Simulation summary

We ran DFT-PBEsol on CsKTeBr4I2 [I-4m2] (remark: doubtful: the cell and its end members may not have kept one structure) and found that its formation energy referenced to the I4/mmm phases of Cs$_2$TeBr$_4$I$_2$ and K$_2$TeBr$_4$I$_2$ is 1.891 meV atom⁻¹.